{"compound": "Cl", "space_group": "Cmce", "system": "at 1.5 GPa", "method": "LDA", "remark": "doubtful: it relaxed to a cell whose proportions differ from the given one's by over 8%", "wavenumber of the lowest-lying optical phonon at the Brillouin zone centre (negative if imaginary) [cm⁻¹]": 40.82}
{"compound": "SnPb3STe3", "space_group": "P3m1", "method": "mBEEF", "remark": "doubtful: this method may have relaxed the cell to another structure than the given one", "calculated energy gap [eV]": 1.23}
{"compound": "Pt1 S4 Zr1", "space_group": "No. 10", "system": "(100)-plane biaxial strain: +1%", "method": "r2SCAN+D3(BJ)", "harmonic mean of the directional hole effective masses [mₑ]": 0.667, "total energy per atom referenced to zero strain [meV atom⁻¹]": 1.803, "average in-plane stress (σ_xx + σ_yy)/2 (tensile > 0) [GPa]": 1.455}
{"compound": "Fe1 Pd7", "space_group": "No. 139", "method": "HSE06", "V/N [A^3/atom]": 14.7}